First-principles data

* CrCmPoO6 (space group P-31c): DFT-r2SCAN in-plane electron effective mass m*_ab 2.1 m0, electron effective mass along c 1.5 m0